1. intermetallic ZrNbAl (P6_3/mmc): SevenNet-l3i5 (machine-learned potential) formation energy -0.27 eV per atom
2. ordered Na0.5K0.5Se0.5S0.5 (P3m1): DFT-HSE06 calculated smallest direct gap 2.418 eV
3. TaIrNi (P63/mmc): DFT-PBEsol resistivity at 300 K 22.9 μΩ cm
4. Pt2HfSe4Te2 (P-3m1): DFT-HSE06 calculated band gap 0.00 eV